* O3-type sodium thiochromite: MACE-MPA-0 (machine-learned potential) lowest optical phonon at the zone centre (negative if imaginary) 135.0 cm⁻¹
* aphthitalite (K3NaS2O8), (10-10) in-plane biaxial strain of +2.4%: DFT-PBEsol lowest optical phonon at the zone centre (negative if imaginary) 41.48 cm⁻¹, mean electronic relative permittivity 2.334, long-wavelength refractive index (mean over directions) 1.528; vs experiment: unstrained K3NaS2O8 (glaserite, P-3m1): refractive index 1.4993 (single crystal, at 589 nm, along c)
* vanadium(IV) telluride (VTe2), 2D form, isotropic in-plane strain of +1%: DFT-PBEsol mean distance to the nearest neighbour 2.673 Å, height between the outermost atoms 3.451 Å, shortest distance from Te to its first shell of neighbours 2.673 Å, longest distance from Te to its first shell of neighbours 2.673 Å
* orthorhombic BaPbZr2O6 (Amm2), (001) in-plane biaxial strain of +2.4%: WC computed smallest direct gap 3.151 eV